Calculated properties

## NH2/NH-terminated amorphous Si3N4 (4.3 NH2/nm², 4.3 NH/nm²), reaction Ru(chd)(CO)3 → Ru(chd)(CO)2* + CO (Ru(chd)(CO)3 = tricarbonyl(1,3-cyclohexadiene)ruthenium) at a full inhibitor layer of acetylacetone (enol) (bound by Hacac + NH2* → C5H7O2* + NH3; 3.4 per nm²), 1.16 nm² supercell
ωB97M-V//r2SCAN+rVV10 results
remark: not checked against measurements; from a constrained structure, not a true saddle; its edge-sharing tetrahedra may be unusually reactive; one patch of a glass that a learned potential made; the slab has a lower form
saddle-point energy relative to the isolated reactants: 4.68 eV
reaction barrier from the adsorbed state: 5.36 eV
shift of the transition-state energy by the inhibitor, inhibited less uninhibited surface, each at its best site: 3.92 eV